Calculated properties

formula & system & functional & remark & overall energy of reaction per atom etched [eV] \\
\hline
six-coordinated surface site of GaF$_3$(01-12) & reaction Ga* + 3 F* + 3 HBr(g) → Ga vacancy + GaBr3(g) + 3 HF(g) at a top Ga atom (originally bonded to 6 F), 2.01 nm² cell & HSE06-D3(BJ)//r²SCAN+rVV10 & r2SCAN+rVV10 missed its lab check on which materials etch & 2.29 \\
(111)-oriented CdF$_2$ surface & reaction Cd* + 2 F* + CO(g) → Cd vacancy + CdF2(CO)(g) at a top Cd atom (originally bonded to 7 F), 1.50 nm² cell & r²SCAN+rVV10 & not checked against measurements & 4.54 \\